Calculated properties

## Cd₈S₅Se₃ (space group Pm), +1% uniaxial strain along [001], other dimensions held
LDA results
theoretical smallest direct gap: 0.651 eV

## L12 Fe3Pd (space group Pm-3m), spins ferromagnetic
PBE results
density of states within about 0.4 eV of the Fermi level: 1.083 states/eV per atom
spin polarisation near the Fermi level: -64.80 %
largest spin moment on one atom: 2.736 μB

## Cd₂HgS₂Se (space group P3m1), +1.6% biaxial strain in the (0001) plane, other dimensions held
Stillinger-Weber (force field) results
energy relative to the unstrained cell: 5.904 meV/atom
mean in-plane stress, positive in tension: 2.216 GPa

## scandium orthoaluminate (space group R32), +2.4% uniaxial strain along [0001]
PBE results
mean electron mass: 1.76 electron masses